First-principles data

GeP2 (space group Pbam); r²SCAN; bulk modulus 19 GPa
Nb4Mn8Sn3Ge (space group Pm-3m); r²SCAN; bulk modulus 117 GPa
LiSiBO4 (space group Pc); r²SCAN; magnetization M 0.00 μB/atom
CaHfSe3 (space group Pnma); r²SCAN; E_f -1.78 eV/atom
Al2W3N6 (space group P63/mcm); HSE06; calculated direct gap Eg^dir 1.62 eV
V2O5 (space group C2/m); r²SCAN+rVV10; energy relative to competing phases 151 meV/atom
YBiHfO5 (space group P21/c); r²SCAN+rVV10; E_f -3.07 eV/atom
Li6Mn2ON2S (space group Pc); r²SCAN; bulk modulus 56 GPa
Mg3Sb2S (space group P-6m2); rev-vdW-DF2; E_f -0.51 eV/atom
CrFeGe (space group P4/nmm), no spin; r²SCAN; volume 12.4 Å3/atom
Mg3B2N4 (space group Pnna); r²SCAN; ρ_calc 1.93 g/cc; energy relative to competing phases 41 meV/atom; cohesive energy 5.16 eV/atom
Zr3Si (space group I-4), no spin; r²SCAN; ρ_calc 6.05 g/cc; cohesive energy 6.01 eV/atom; Fermi-level density of states 1.097 per eV per atom
beta-MnO2; HSE06; calculated direct gap Eg^dir 2.20 eV; ρ_calc 5.30 g/cc; energy relative to competing phases -33 meV/atom; vs lab value: band gap = 0.25 eV (pyrolusite), density = 5.03 g/cm³ (β)
LaMn2Ni3 (space group Cmmm); r²SCAN; G 49 GPa; Young's modulus E 128 GPa
NaBaGeTaO6 (space group F-43m); r²SCAN; ρ_calc 7.10 g/cc; energy relative to competing phases 76 meV/atom; cohesive energy 5.82 eV/atom
ZrRh4Ir (space group F-43m); r²SCAN; magnetization M 0.00 μB/atom
CsInSiO4 (space group R-3); r²SCANh; magnetization M 0.00 μB/atom
O3-NaCoO2 (space group R-3m); G0W0@HSE06; smallest direct quasiparticle gap from G0W0 on top of HSE06 4.43 eV; excess of the smallest direct quasiparticle bandgap over the fundamental one in one-shot GW from HSE06 0.14 eV
YPtTiTe5 (space group P21/m); r²SCAN+rVV10; E_f -0.90 eV/atom
Ag2HgGeTe4 (space group I-42m); r²SCAN+rVV10; volume 31.6 Å3/atom
Ta2Se5 (space group C2/m); r²SCAN+rVV10; magnetization M 0.00 μB/atom
Ti2Mn2FeAl(111) surface (space group Cmcm); r²SCAN; surface energy 2.07 J m-2
KLi2(OH)3 (space group P21/m); r²SCAN+rVV10; E_f -1.63 eV/atom
Sr2NiO4 (space group Fd-3m); r²SCAN; magnetization M 0.57 μB/atom